- In4SbP3 (space group #221): GFN1-xTB (tight binding) shear modulus (VRH average) 42.39 GPa, Hill-averaged Young's modulus 112.5 GPa, elastic stiffness constant C11 295.8 GPa, elastic stiffness constant C12 15.41 GPa, elastic stiffness constant C44 13.23 GPa, ν_VRH 0.328
- CdHg4S5 (space group #82): TASK calculated Eg^dir 0.855 eV
- ZrCoGe2Si2 (space group R3m): PBEsol lowest ω_opt(Γ) (< 0 if imaginary) 129.3 cm^-1, ρab (phonon-limited, 300 K) 24.56 μΩ·cm, phonon-limited resistivity along the c axis at 300 K 16.12 μΩ·cm, electron-phonon coupling parameter 0.277, average distance an electron travels between collisions at 300 K 9.675 nm
- tetragonal diplatinum silicide, -2% strain applied along the [001] axis: r2SCAN mean transverse normal strain 0.647 %
- OsOBr2 (space group Immm): r2SCAN+D3(BJ) calculated band gap 0.00 eV
- TiCrSe2 (space group #162): TM (remark: doubtful: the cell and its end members may not have kept one structure) energy relative to the composition-weighted average of TiSe and CrSe in their P63/mmc forms 32.82 meV per atom
- YScGe (space group #129): PBEsol atomic volume 22.4 Å³ per atom
- CuAg (space group P4/nmm): PBEsol mean density of states in a window of roughly ±0.2 eV centred on EF 0.279 states/eV per atom, unscreened plasma energy averaged over polarisation directions 8.497 eV, in-plane Drude plasma frequency 8.716 eV, ωp ∥ c 8.040 eV, ⟨ρλ⟩ (orientational average) 8.090 10⁻¹⁶ Ω m², (ρλ)_ab 7.568 10⁻¹⁶ Ω m²